Ag3IrI2Cl6 (C2/m) was studied in r2SCAN+rVV10, where its position of the reflectivity dip equals 620 nm and its reflectance at the dip equals 8 %.
Within r2SCAN meta-GGA, ScPdAl (Pnma) is found to have a formation energy from the elements of -0.89 eV/atom.
Co5Ge7 (I4mm) was studied in r2SCAN meta-GGA, where its average interband contribution to Im(ε) in the 800–2500 nm range equals 29.
Y2CoIrAl4 (Amm2) was studied in r2SCAN meta-GGA, where its interband imaginary permittivity ε″ at 3 eV equals 12 and its interband imaginary permittivity ε″ at 5 eV equals 7.6.
Ca2ScAg2 (P4/mbm) was studied in r2SCAN meta-GGA, where its Ag–Ag nearest-neighbor distance equals 2.83 Å, its shortest Sc–Ag distance equals 3.00 Å and its shortest Ca–Ag distance equals 3.10 Å.
W2RhIr (Pmmm) was studied in r2SCAN meta-GGA, where its W–W nearest-neighbor distance equals 2.74 Å and its shortest Rh–Ir distance equals 2.75 Å.
Na4FeO3 (Cc) was studied in r2SCAN+U, where its hydrostatic pressure coefficient of the energy gap equals 42.4 meV/GPa, its computed V(dE_g/dV) equals -2.13 eV, its computed aV (lowest direct gap) equals -2.15 eV, its volume dependence of the magnetic moment, ∂ln m/∂ln V equals 0.05 and its bulk modulus under hydrostatic loading equals 50.3 GPa.
Within r2SCAN meta-GGA, MnCoZn2 (I4/mmm) is found to have a net magnetization of 1.14 T and a spin polarization at EF of -10 %.
Within r2SCAN meta-GGA, Y4C5 (Pbam) is found to have a reflectivity at 450 nm of 30 %, a reflectivity at 550 nm of 30 %, a reflectivity at 633 nm of 32 % and a reflectivity at 650 nm of 34 %.
La2Ni9Al16 (Immm) was studied in r2SCAN meta-GGA, where its Al 3p PDOS per atom integrated over occupied states equals 2.3 and its occupied Al 3p band centre relative to EF equals -3.82 eV.
Within r2SCAN+SOC, C2H4N2O4 (P-1) is found to have a r2SCAN band gap with spin-orbit coupling of 4.20 eV.
ZrCu2Cd (Fm-3m) was studied in r2SCAN meta-GGA, where its position of the reflectivity dip equals 570 nm and its reflectance at the dip equals 37 %.